Computed values

C17H12FNO3 (P21)
functional: r²SCAN+rVV10
a-axis hole effective mass: 2.4 mₑ

intermetallic NbVIr6 (P-6m2)
functional: DFT (r2SCAN)
resistivity–mean free path product along the worst axis: 15.2 ×10⁻¹⁶ Ω m²

rubidium manganese uranium sulfide Rb2MnU2S6 (C2/m)
functional: r²SCAN+rVV10
magnetic polarization J: 0.34 T
electron spin polarisation at ε_F: 100 %

intermetallic Hf2PdCu3Al2 (P-4m2)
functional: DFT (r2SCAN)
real part ε_1 of the complex permittivity for 633 nm light: -1.8
dielectric loss factor ε″ at 633 nm wavelength: 16

Sr2Pd3AsP2 (Immm)
functional: DFT (r2SCAN)
nearest-neighbour spacing d(P–P): 2.26 Å
nearest-neighbour Pd–P distance: 2.41 Å
nearest-neighbour Pd–As distance: 2.51 Å
nearest-neighbour Sr–Pd distance: 3.11 Å
nearest-neighbour Sr–As distance: 3.22 Å

GeSCl2 (Pnna)
functional: r²SCAN+rVV10
E_f: -0.9 eV per atom

intermetallic Sr2Au4In2Al (I4/mmm)
functional: DFT (r2SCAN)
spectral position of the reflectivity minimum: 460 nm
reflectance at the dip minimum: 58 %

Sn3AsTeSe (P21/m)
functional: r²SCAN+rVV10
reflectance at a wavelength of 450 nm: 62 %
reflectance at a wavelength of 550 nm: 61 %
reflectance at a wavelength of 633 nm: 56 %
reflectance at a wavelength of 650 nm: 56 %

intermetallic YScRuPd (F-43m)
functional: DFT (r2SCAN)
reflectance at a wavelength of 450 nm: 42 %
reflectance at a wavelength of 550 nm: 44 %
reflectance at a wavelength of 633 nm: 59 %
reflectance at a wavelength of 650 nm: 61 %

intermetallic Zr3PdAu2Al3 (P-62m)
functional: DFT (r2SCAN)
n(Zr 4d) per atom summed over filled states: 3.0
centre of gravity of the occupied Zr 4d states with respect to the Fermi energy: -2.21 eV
n(Pd 4d) per atom summed over filled states: 9.2
centre of gravity of the occupied Pd 4d states with respect to the Fermi energy: -4.30 eV
n(Au 5d) per atom summed over filled states: 9.4
centre of gravity of the occupied Au 5d states with respect to the Fermi energy: -5.70 eV

calcium chromium oxide CaCr2O6 (C2/m)
functional: r²SCAN+U
single-crystal elastic constant C44: 60.7 GPa
single-crystal elastic constant C55: 43.5 GPa
single-crystal elastic constant C66: 22.8 GPa
single-crystal elastic constant C15: -19.3 GPa
single-crystal elastic constant C25: -5.9 GPa
single-crystal elastic constant C35: -14.5 GPa

Mn2I3Br (P3m1)
functional: r²SCAN+U+rVV10
m_e*: 1.20 mₑ